{"compound": "(110) PdPtTe₄ surface", "space_group": "C2/m", "system": "4.0 Å thin film", "method": "GGA-PBEsol", "calculated band gap [eV]": 0.0}
{"compound": "(101̄0) Al₃PtMg₃Ge₂ surface", "space_group": "P6̄2m", "system": "11.7 Å thin film", "method": "HSE", "calculated band gap [eV]": 0.0}
{"compound": "SnAu₅Ag₃", "space_group": "Imm2", "method": "HSE", "calculated band gap [eV]": 0.0}
{"compound": "(110) XA-type CoFe₂Si surface", "system": "3.9 Å thin film", "method": "HISS", "calculated band gap [eV]": 0.0}